SevenNet-0 (machine-learned potential) gives the barium strontium hafnium oxide BaSr2Hf3O9 in P-3m1, no. 164 an E_f of -3.4 eV atom⁻¹.
WC gives the hafnium tungsten oxide HfWO5 in Pmn2_1, no. 31 a V/N of 14 Å³/atom.